Simulation summary

| crystal | symmetry | functional | elastic constant (C44) [GPa] | elastic constant (C55) [GPa] | elastic constant (C66) [GPa] |
|---|---|---|---|---|---|
| FeAsP | Pmn2_1 | DFT (r2SCAN) | 184 | 99.3 | 177 |